First-principles data

compound & case & functional & remark & r(Ti–O) for the bond formed, product structure [Å] \\
\hline
methylated amorphous SiO$_2$ as a model for SiOCH, with 2.8 Si–CH$_3$ nm⁻² and 1.4 OH nm⁻² & reaction O-H* + TiI4 → O-TiI3* + HI, 1.45 nm² cell & r2SCAN+rVV10 & one patch of a glass that a learned potential made; the slab may have a lower form & 1.76 \\